According to r2SCAN, Fe₅CoP₃ (space group Amm2, no. 38) has a formation energy of -0.32 eV/atom.
According to r2SCAN+D4, phosphine (PH₃) (space group R3m, no. 160) has a formation energy of -0.01 eV/atom.
According to PBE, ellisite (Tl3AsS3) (space group R3m) has a formation energy of -0.32 eV/atom.
At the PBE level, Be₂Al₂O₅ (space group C2/m, no. 12) shows a formation energy of -2.84 eV/atom.
According to r2SCAN, LaAu₂Sn (space group R3̄m, no. 166) (spin-restricted) has a formation energy of -0.77 eV/atom.
At the r2SCAN level, La₂InGe₂ (space group P4/mbm, no. 127) shows a formation energy of -0.87 eV/atom.
At the r2SCAN level, CuIrS₄ (space group P2₁/c, no. 14) shows a formation energy of -0.34 eV/atom.
According to PBEsol, CsPd₂P₂ (space group Cmcm, no. 63) has a formation energy of -0.58 eV/atom.
At the r2SCAN level, Zr₅Cr₅P₅H₃ (space group Pmmn, no. 59) shows a formation energy of -0.80 eV/atom.
According to optB86b-vdW, KIrAs (space group P4/nmm, no. 129) has a formation energy of -0.37 eV/atom.
At the r2SCAN level, CsCdSbS₃ (space group Ama2, no. 40) shows a formation energy of -0.82 eV/atom.
According to r2SCAN, CeRuGa (space group C2/m) has a formation energy of -0.70 eV/atom.
At the PBEsol level, ThIn (space group Fd-3m) shows a formation energy of 0.15 eV/atom.
At the r2SCAN level, SrTcRhSi2 (space group P4/nmm) shows a formation energy of -0.70 eV/atom.
According to r2SCAN+U, ScWO₄ (space group Cmmm, no. 65) has a formation energy of -2.92 eV/atom.
According to PBE, Cs₂TlPb₂ (space group C2/c, no. 15) has a formation energy of -0.18 eV/atom.
According to HSE06, LiMnO₃ (space group C2/m, no. 12) has a formation energy of -1.48 eV/atom.
According to r2SCAN, Mn₃Rh₄Al (space group P4/mmm, no. 123) has a formation energy of -0.63 eV/atom.
According to r2SCANh, K₂Hg(NO₃)₄ (space group I4̄2m, no. 121) has a formation energy of -0.60 eV/atom.
According to r2SCAN, Co₂Rh₄GaAl (space group R3̄m, no. 166) has a formation energy of -0.46 eV/atom.
At the r2SCAN+rVV10 level, TlAlTi2O6 (space group Cm) shows a formation energy of -2.95 eV/atom.
At the r2SCAN+U level, Sr₄FeO₅ (space group Cmcm, no. 63) shows a formation energy of -2.72 eV/atom.
According to r2SCAN+U, Sr₄Fe₃ZrO₁₂ (space group R3̄, no. 148) has a formation energy of -2.57 eV/atom.
According to r2SCAN, Fe2VAl (space group Cmcm) has a formation energy of -0.22 eV/atom.
According to r2SCAN+rVV10, NiWN₂ (space group P6₃/mmc, no. 194) has a formation energy of -0.39 eV/atom.
According to r2SCAN+D4, C₂N₄Se₂ (space group C2/m, no. 12) has a formation energy of 0.49 eV/atom.
According to PBE, SrPtAl₄Si₂ (space group P4/mmm, no. 123) has a formation energy of -0.56 eV/atom.
According to r2SCAN, NaVWO₆ (space group P1̄, no. 2) has a formation energy of -2.42 eV/atom.
According to PBE, SiB4N5 (space group C2) has a formation energy of -1.12 eV/atom.
At the r2SCAN level, TaFeCoGe (space group F4̄3m, no. 216) shows a formation energy of -0.18 eV/atom.
According to r2SCAN+U+rVV10, NaNiWCl₆ (space group P222₁, no. 17) has a formation energy of -1.21 eV/atom.
According to r2SCAN, WIr₂ (space group Pnma, no. 62) has a formation energy of -0.37 eV/atom.